First-principles data

- bixbyite In2O3 (Ia-3), Nb on In's site, on the 24d site with 6 O neighbours at a mean 2.19 Å, with the pure elements as reservoirs: rev-vdW-DF2 with HSE06 band edges (remark: not checked against measurements) formation energy with Fermi level in mid gap -5.65 eV, most stable charge with Fermi level in mid gap 2 e
- gaseous P(NCO)3⁻, doublet, anion of: tris(isocyanato)phosphine: ωB97X-D3(BJ) Hirshfeld charge on the P atom 0.25 e, least positive Hirshfeld charge on one isocyanato ligand -0.48 e, most positive Hirshfeld charge on one isocyanato ligand -0.29 e, Hirshfeld spin population on the P atom 0.04, lowest Hirshfeld spin population on one isocyanato ligand 0.00, highest Hirshfeld spin population on one isocyanato ligand 0.48
- amorphous SiO2 surface at a coverage of 4.1 OH per nm², N atom (in C8H26N4Zr; bonded to H, 2 C and Zr; donating an H bond to O; one of 2 alike) of reacted Zr(NMe2)4 (turned into C8H26N4Zr (with H2 from the slab, on O)), adsorbed at an areal density of 0.69/nm²: r²SCAN on r²SCAN+rVV10 geometries (remark: one small patch, and a learned potential made the glass; the surface is metastable, as it has a lower form; other products may be lower) Bader charge of N (ground state) -1.23 e, Bader charge of N (with the core hole, counting its charge) -1.21 e, adsorbate's gain of Bader electrons with the core hole (which overstates the charge transfer) 0.08, range of the initial-state N 1s shifts over the like atoms (highest less lowest) 0.20 eV
- *Rh(CO) → *Rh + *CO on Rh(111): optB88-vdW//rev-vdW-DF2 (remark: the same calculation in rev-vdW-DF2 missed its lab check) activation barrier from the adsorbed reactant 0.34 eV
- dimerized Si(100) (2×1) fully covered by OH/H pairs, one per dimer, with the OH groups in line along one side of the row, N atom (bonded to 2 C and Ta; N-C 1.45 to 1.46 Å, N-Ta 1.98 Å) of intact adsorbed Ta(NMe2)5, adsorbed at an areal density of 0.85/nm²: r²SCAN+rVV10 height above the adsorbate-free surface's top heavy atom 4.5 Å
- (-111)-oriented monoclinic ZrO2 after surface hydroxylation (4.5 × 10¹⁴ OH/cm² in bridging sites), N atom (in C9H24HfN3; bonded to 2 C and Hf, and to Zr of the surface; one of 2 alike) of the adsorbed product of the step O-H* + Hf(NEtMe)4 → O-Hf(NEtMe)3* + HNEtMe, adsorbed at an areal density of 0.75/nm²: r²SCAN+rVV10 (remark: the product may have lower forms) bond length N-C 1.47 Å, bond length N-Hf 2.16 Å, bond length N-Zr (to the surface) 2.52 Å, height above the adsorbate-free surface's top heavy atom 1.0 Å
- β-Si3N4(0001) (NH2: 6.0 nm⁻², NH: 6.0 nm⁻²), band of the Si-N stretch of NH2 bonded to Si (mixed with the motion of the slab's own bonds; 3 modes per cell) at the reacting site before the step N-H* + MoCl5 → N-MoCl4* + HCl, slab model with a cell area of 1.5 nm²: r²SCAN+rVV10 (remark: such values missed their lab check in r2SCAN+rVV10) harmonic wavenumber of the band's lowest mode 825 cm-1, harmonic wavenumber of the band's highest mode 846 cm-1, harmonic wavenumber (as seen by a field normal to the surface) 845 cm-1, harmonic wavenumber (as seen by a field parallel to the surface) 830 cm-1
- Hacac* on Mo(110), Hacac: acetylacetone (enol): rev-vdW-DF2 shortest bond from adsorbate H to surface Mo 2.04 Å, shortest bond from adsorbate C to surface Mo 2.23 Å, shortest bond from adsorbate O to surface Mo 2.04 Å, longest C-C bond length within the adsorbate 1.50 Å, longest C-O bond length within the adsorbate 1.46 Å, C-H bond length within the adsorbate 1.16 Å
- rhombohedral BTO (R3m), C interstitial (C_i): r²SCAN with HSE06 band edges (remark: a lower state may be missing; a further charge may be stable) highest stable charge 4 e, lowest stable charge -2 e
- clean TiN(100), reaction MoOCl4 → MoOCl3* + Cl* at a full inhibitor layer of pyridine (bound by pyridine → C5H4N* + ½ H2; 4.5 per nm²), 1.78 nm² periodic slab model: optB88-vdW//r²SCAN+rVV10 (remark: not checked against measurements; a product has no bond to the surface, and might desorb; its electronic state is in doubt) reaction energy (from the separated reactants to the adsorbed products) -2.35 eV
- Bi single atom + 21.8° 5/7 tilt GB (B-B bonds) in free-standing h-BN monolayer, adsorbed from below: r²SCAN+rVV10 Bader charge of Bi 0.09 e, Hirshfeld moment of Bi 2.55 μB, net spin moment 3 μB, shortest Bi-B distance 3.05 Å
- SiH2 adsorbed on the clean, buckled-dimer Ge(100)-p(2×2) surface, adsorbed without dissociation, 0.78/nm²: r²SCAN+rVV10 deformation energy of the surface 0.67 eV, deformation energy of the adsorbate 0.29 eV, interaction energy of the deformed adsorbate and surface -4.17 eV, nonlocal dispersion term of the adsorption energy -0.15 eV, zero-point energy change on adsorption 0.14 eV, highest harmonic wavenumber of the adsorbate 2212 cm-1